First-principles data

Q: What does transition-state theory on optB88-vdW//r²SCAN+rVV10 (no better than guessing on published processes) give for the initial uptake of HfCl4 after the inhibitor thiophene (100 Pa; a full layer wherever it stays) on clean W(110) vs. amorphous SiO2 with 4.1 OH/nm² (precursor gas at 10 Pa) (remark: r2SCAN+rVV10 missed its lab check on sticking probabilities; first steps on ideal surfaces, not a film's selectivity; one patch of a glass that a learned potential made; the limits are for a further step that takes 1 s or no time; the slab has a lower form; this approach missed its lab check on selectivity; uptake on W(110) is rough)?
A: The lower bound on the base-10 logarithm of the uptake rate on W(110) relative to SiO2 at 150 °C is -13.2, the lower bound on the base-10 logarithm of the uptake rate on W(110) relative to SiO2 at 250 °C is -14.1, the lower bound on the base-10 logarithm of the uptake rate on W(110) relative to SiO2 at 350 °C is -14.6, the upper limit of log10(R_W(110)/R_SiO2) for uptake at 150 °C is -0.4, the upper limit of log10(R_W(110)/R_SiO2) for uptake at 250 °C is -1.1 and the upper limit of log10(R_W(110)/R_SiO2) for uptake at 350 °C is -1.5.